Calculated properties

Within transition-state theory on HSE06-D3(BJ)//r²SCAN+rVV10, H2O adsorbed on a full inhibitor layer of 2,2,6,6-tetramethyl-3,5-heptanedione (enol) (bound by Hthd + OH* → C11H19O2* + H2O; 1.7 per nm²) on amorphous HfO2 with 6.7 OH per nm² (1.19 nm² cell, gas at 10 Pa) (remark: r2SCAN+rVV10 missed its lab check on layers' densities and losses; one patch of a glass that a learned potential made) is found to have a log10 of the equilibrium fractional coverage by the intact molecule at 250 °C, ignoring reactions of -3.3.
Within r²SCAN+rVV10, H2 adsorbed on a full inhibitor layer of butanoic acid (bound by nPrCOOH + OH* → C4H7O2* + H2O; 0.7 per nm²) on model SiOCH: methylated a-SiO2, 2.8 Si-CH3 nm⁻², 1.4 OH nm⁻² (surface cell area 1.45 nm²) (remark: this method missed its lab check on layers' densities and losses; one patch of a glass that a learned potential made; the slab may have a lower form) is found to have a non-dissociative adsorption energy (negative if bound) of -0.09 eV.